| Compound | Space group | Case | Functional | Remark | Result |
|---|---|---|---|---|---|
| rutile tin(IV) oxide | P42/mnm | Bi-for-Sn substitution (Bi_Sn), charge -1, atom: Sn with 6 O at 2.01 to 2.09 Å, 3.3 Å from the defect | r2SCAN ΔSCF | such values missed their lab check, which had only other elements | ΔEB(Sn 3d) relative to the perfect crystal -0.57 eV; initial-state term of ΔEB(Sn 3d) (defective minus perfect crystal) -0.54 eV; screening contribution to the Sn 3d binding-energy shift with respect to the pristine crystal -0.03 eV |
| InGaZnO4 | P2/m | Sn on In's site next to a vacancy of Zn, Ga and Zn ordered in rows, charge -1, on the In site with 6 O at 2.17 to 2.23 Å, atom: Sn with 6 O at 2.02 to 2.16 Å, part of the defect | HSE06 ΔSCF on r2SCAN geometries | such values missed their lab check, which had only other elements | Sn 3d XPS chemical shift vs. Sn on the Ga site (q = +1) -0.99 eV |